an extra Ni atom in amorphous SrTiO3, charge +1, mean over cells' lowest sites
functional: r²SCAN
remark: this method missed its lab check; a learned potential made the glass
distance from Ni to its nearest atom: 1.88 Å

interstitial Ni in PSG, P/Si = 0.125, charge +1 e, most stable site in each amorphous cell, cell-averaged
functional: r²SCAN
remark: this method missed its lab check; the glass is a bond-switching model
distance from Ni to its nearest atom: 1.93 Å

interstitial Ni in amorphous La$_2$Hf$_2$O$_7$, charge +1 e, most stable site in each amorphous cell, cell-averaged
functional: r²SCAN
remark: this method missed its lab check; a learned potential made the glass
distance from Ni to its nearest atom: 1.91 Å

interstitial Ni in amorphous AlN, charge +2 e, most stable site in each amorphous cell, cell-averaged
functional: r²SCAN
remark: this method missed its lab check; a learned potential made the glass
distance from Ni to its nearest atom: 1.86 Å

Al [Fm-3m], Ni on Al's site at the 1/2⟨110⟩ 60° dislocation, Burgers vector 1/2⟨110⟩, line along ⟨110⟩, glide plane (111), one defect per 8.5 Å of line
functional: GGA-PBEsol
distance from Ni to its nearest atom (in the bulk): 2.75 Å
Löwdin charge of Ni (in the bulk): 0.62 e